DFT results

crystal	system	functional	remark	shift of the vacuum level by the adsorbate (relative to the adsorbate-free surface) [eV]
α-cristobalite SiO2(101) with 4.9 single silanols per nm²	adsorbed product of the step O-MoCl4* + N2H4 → O-MoCl3(NHNH2)* + HCl (earlier: MoCl5 binds at O-H and loses Cl as HCl), coverage 0.61 per nm²	r²SCAN on r²SCAN+rVV10 geometries	the product may have lower forms	0.21